H₂ adsorbed on a Ru(0001) slab already carrying 3.1 Me-amd per nm², 1.59 nm² cell, Me-amd: N,N'-dimethylacetamidinate
functional: r²SCAN+rVV10//rev-vdW-DF2
remark: the same calculation in rev-vdW-DF2 missed its lab check on clean surfaces; an adsorbed state may be short-lived
surface binding energy of the adsorbate, E_b (negative if bound): -0.50 eV